Simulation summary

r2SCAN+rVV10 predicts that a freestanding ZrO2 membrane with (-111) faces and 6 cation layers, derived from the monoclinic P21/c polymorph (bare, doped with 1 N for O and 1 F for O per 44 Å² cell, dopants in the middle layers) (remark: not checked against measurements) has a solution energy of N taking up HF and NH3 and giving off H2O of 1.665 eV per N and a magnitude of the doping-induced change in the vacuum-level step of 0.11 eV.
r2SCAN on r2SCAN+rVV10 geometries gives a free-standing (-111) film of 6 cation layers cut from monoclinic (P21/c) Hf0.5Zr0.5O2 (Hf and Zr in alternate planes, bare, doped with 1 N for O and 1 F for O per 44 Å² cell, dopants in the outermost cation layer) (remark: not checked against measurements) a solution energy of N taking up HF and NH3 and giving off H2O of 0.997 eV per N and an E_vac offset change vs. undoped film (dopant-side face − far face) of -0.37 eV.
r2SCAN+rVV10 gives a free-standing (001) film of 6 cation layers cut from polar orthorhombic (Pca21) HfO2 (polar axis c, 1×2 cell, with 2 × (OH⁻ added on the positive face and H⁺ added on the negative face), doped with 2 N for O and 1 O vacancy per 52 Å² cell, dopants in the outermost cation layer at the polarization's positive face) (remark: not checked against measurements; includes a lasting rearrangement of the host) a ΔE_sol (reactant NH3, product H2O) of 2.325 eV per N.
PBEsol on r2SCAN+rVV10 geometries predicts that an unsupported (101) thin film of I41/amd anatase TiO2 with a thickness of 6 metal-atom layers (2×1 cell, bare, doped with 1 N for O and 1 F for O per 39 Å² cell, dopants in the second cation layer) (remark: not checked against measurements) has a solution energy of N taking up HF and NH3 and giving off H2O of 1.416 eV per N and an E_vac offset change vs. undoped film (dopant-side face − far face) of -0.15 eV.